compound  symmetry  case  functional  remark  result
PtSi4  #125  (101) facet, 5.4 Å thick layer  DFT (PBE)  doubtful  mean density of states in a window of roughly ±0.2 eV centred on EF 0.363 states/eV per atom
InBAlAs3  #44  (100) facet, 3.8 Å thick layer  DFT-LDA  -  ionization energy 4.7 eV
Ta3WMo2  #38  neutral Ta vacancy (V_{Ta}) (next to 4 Mo, 8 Ta and 2 W), supercell size: 24 atoms, reference: pure elements  r2SCAN meta-GGA  -  formation enthalpy 3.6 eV
CrOBr  -  sheet  HSE06 hybrid DFT  -  ionization energy 7.0 eV
ordered Sn0.5Ge0.5  #186  -  PET-OMat-S (machine-learned potential)  -  atomic volume 30 Å³/atom
ZrSiC2  P63mc  (11-20) surface, 5.0 Å film  DFT (PBE)  doubtful: it includes the strain energy of another functional's geometry  surface energy γ 1.6 J/m2
NbWSSe3  P3m1  neutral Se vacancy (site 2 of 3), 24-atom cell  optB88-vdW  -  mean density of states in a window of roughly ±0.4 eV centred on EF 0.474 states/eV per atom
Rb2HfI5Cl  I4mm  -  DFT (PBE)  -  formation energy per atom -1.5 eV/atom